First-principles data

## niobium phosphide (Fm-3m, cubic)
r2SCAN results
density ρ: 6.33 g/cm^3
atomisation energy per atom: 5.61 eV per atom
density of states at the Fermi energy: 0.697 per eV per atom
measured: NbP (tetragonal, I41md): density 6.5 g/cm³ (298 K)